Calculations on a (11-20) slab of Co2PdNi (space group P-6m2) (6.4-Å-thick slab) with r²SCAN yield a surface energy σ of 1.92 J m-2.
With HSE, we obtain for a (001) slab of Zr2TaGe6 (space group C222) (20.8-Å-thick slab) (remark: doubtful: it includes the strain energy of another functional's geometry) a surface energy σ of 1.68 J m-2.
Calculations on a (100) slab of Rb2PdSSe (space group Imm2) (3.7-Å-thick slab) with mBEEF (remark: doubtful: it includes the strain energy of another functional's geometry) yield a surface energy σ of 0.47 J m-2.
With r²SCAN, we obtain for a (110) slab of MgIrCoAl (space group F-43m) (8.4-Å-thick slab) (remark: doubtful: it includes the strain energy of another functional's geometry) a surface energy σ of 1.78 J m-2.
With DFT-LDA, we obtain for a (100) slab of SrPdSb (space group I4_1md) (9.0-Å-thick slab) (remark: doubtful: it includes the strain energy of another functional's geometry) a surface energy σ of 0.97 J m-2.
With HSE, we obtain for a (100) slab of NbSiSb (space group P4/nmm) (7.3-Å-thick slab) (remark: doubtful: it includes the strain energy of another functional's geometry) a surface energy σ of 1.82 J m-2.
With r²SCAN+rVV10, we obtain for a (10-11) slab of TaCo6Si6 (space group P6/mmm) (7.3-Å-thick slab) a surface energy σ of 2.54 J m-2.
Calculations on a (001) slab of RbTiSe2 (space group C2/c) (11.0-Å-thick slab) with HSE03 (remark: doubtful: it includes the strain energy of another functional's geometry) yield a surface energy σ of 0.57 J m-2.
Calculations on a (11-20) slab of ordered RhZn2Ge0.5Si0.5 (space group P-6m2) (10.2-Å-thick slab) with r²SCAN+SOC (remark: doubtful: it includes the strain energy of another functional's geometry) yield a surface energy σ of 1.40 J m-2.
Calculations on the (110) surface of Hf2NbCN2 (space group I4mm) (9.0 Å film) with r²SCAN yield a surface energy σ of 1.63 J m-2.
Calculations on a (110) slab of VMn2Co (space group Fm-3m) (4.0-Å-thick slab) with r²SCAN (remark: doubtful) yield a surface energy σ of 2.20 J m-2.
Calculations on the (110) surface of MgCu2SiS2Se2 (space group Fmm2) (8.3 Å film) with PET-OMat-S (machine-learned potential) yield a surface energy σ of 0.63 J m-2.